- Ga4AlP4As (No. 44), +1.6% (001) biaxial strain: GFN1-xTB (tight binding) volume 22.8 Å³ per atom